Ga2RuSc6 (space group P-62m, #189) was studied in r²SCAN, where its unit-cell parameter a equals 7.616 Å, its c-axis lattice parameter equals 3.716 Å, its crystal density equals 4.539 g/cm³, its average nearest-neighbor distance equals 2.820 Å and its minimum nearest-neighbour distance equals 2.659 Å.

Within r2SCAN+SOC, a B11 AuTi(100) slab (space group P4/nmm, #129) (t_film = 6.6 Å) is found to have an average DOS within approximately ±0.2 eV of the Fermi level of 1.014 states/eV per atom.

Within DFT-LDA, a neutral interstitial carbon atom in FeNi3 (space group Cm, #8) (cell size N_atoms = 32) is found to have an average DOS within approximately ±0.4 eV of the Fermi level of 1.100 states/eV per atom, a spin polarisation in the vicinity of the Fermi level of -53.95 %, a net spin magnetization integrated over the cell of 33.73 Bohr magnetons and a maximum atom-resolved spin moment of 2.683 Bohr magnetons.

A magnesium substitutional on indium (site 4 of 4) in Ga4In4As7Sb (space group Pm, #6) (site fraction 1/8) was studied in HSE, where its computed energy separation between the highest filled and lowest empty states equals 0.000 eV.

Within r²SCAN, a palladium substitutional on ruthenium (next to 1 Ag, 7 Al, 2 Co and 4 Ru) in Al5AgCoRu3 (space group Cm, #8) (site fraction 1/9) is found to have a unit-cell parameter a of 14.51 Å, a cell parameter along the b axis of 3.091 Å, a c-axis lattice parameter of 6.411 Å, an average distance from the dopant site to its 14 nearest neighbors of 2.825 Å and a volumetric strain based on volume per atom of 0.799 %.

A neutral palladium-on-vanadium antisite in NiPd2VGe2 (space group P-4m2, #115) (cell size N_atoms = 24) was studied in r²SCAN, where its average DOS within approximately ±0.4 eV of the Fermi level equals 0.538 states/eV per atom, its spin polarisation in the vicinity of the Fermi level equals -12.18 %, its net spin magnetization integrated over the cell equals 9.18 Bohr magnetons and its maximum atom-resolved spin moment equals 2.108 Bohr magnetons.

Ag substituting for Pd in PdAl2 (space group Fm-3m) (1 in 8) was studied in GGA-PBEsol, where its substitutional energy equals 1.65 eV.

Within TASK, a GaRuHf(10-10) slab (space group P-62m, #189) (t_film = 18.2 Å) is found to have a computed energy gap of 0.00 eV.

Al2Zr3O (space group P4_132, #213) was studied in MACE-MPA-0 (machine-learned potential), where its formation energy per atom equals -1.19 eV atom⁻¹.

Within HSE, the (101) surface of Hf2Ge (space group I4/mcm) (6.1 Å film) is found to have an average DOS within approximately ±0.2 eV of the Fermi level of 0.525 states/eV per atom.

Within PET-OMat-S (machine-learned potential), CuFe2Hf2 (space group C2/c, #15) is found to have a V/N of 15.3 Å3/atom.

La2PAs (space group R-3m) was studied in r²SCAN, where its V/N equals 28.8 Å3/atom.

Within r2SCAN+SOC, the (001) surface of IrGe4 (space group Ccce) (8.5 Å film) (remark: doubtful: it includes the strain energy of another functional's geometry) is found to have an E_surf of 1.11 J/m^2.

Within GGA-PBEsol, Zn substituting for Ga in In3Ga2P2Sb3 (space group C2) (1 in 6) is found to have a substitutional energy of 0.59 eV.

Within HSE, Na6P2SbSe7 (space group R3m, #160) (well-separated dopants) is found to have a computed largest gap near EF of 0.707 eV, a computed energy separation between the highest filled and lowest empty states of 0.152 eV, a net spin magnetization integrated over the cell of 2 Bohr magnetons and a maximum atom-resolved spin moment of 0.441 Bohr magnetons.

C substituting for N (next to 4 Al and 2 Ga) in Ga2Al5N7 (space group C2/m) (1 in 21) was studied in HSE, where its computed largest gap near EF equals 2.953 eV, its computed energy separation between the highest filled and lowest empty states equals 0.708 eV, its net spin magnetization integrated over the cell equals 1 Bohr magnetons and its maximum atom-resolved spin moment equals 0.270 Bohr magnetons.

A 2D slab of AlNi5Se2 (space group I4/mmm, #139) (3-layer slab) was studied in HISS, where its computed energy gap equals 0.00 eV.

The (100) surface of ScAlO3 perovskite (space group Pnma) (5.2 Å film) was studied in HSE, where its E_vac − E_CBM equals 2.28 eV.

A neutral antimony-on-copper antisite in Cu3Gd3Sb4 (space group I-43d, #220) (cell size N_atoms = 40) was studied in GGA-PBEsol, where its mean outward relaxation of the nearest neighbours around the defect equals 0.202 Å and its maximum host-atom displacement equals 0.312 Å.

A neutral titanium vacancy defect (site 1 of 2) in AlTi8C4 (space group I4/m, #87) (cell size N_atoms = 26) was studied in HSE, where its average DOS within approximately ±0.4 eV of the Fermi level equals 0.463 states/eV per atom.

a Rh2Sb(100) slab (space group Pnma, #62) (t_film = 5.7 Å) was studied in HSE, where its WF equals 4.72 eV.

Al7Nb6 (space group R-3m, #166) was studied in r²SCAN, where its average DOS within approximately ±0.4 eV of the Fermi level equals 0.568 states/eV per atom.

A 2D slab of BiSb3Se4Te2 (space group Cm, #8) (1-layer) was studied in rev-vdW-DF2, where its formation energy per atom equals -0.16 eV atom⁻¹.

a half-Heusler NiZrGe(110) slab (space group F-43m, #216) (t_film = 4.1 Å) was studied in rVV10, where its valence band maximum below the vacuum level equals 4.15 eV.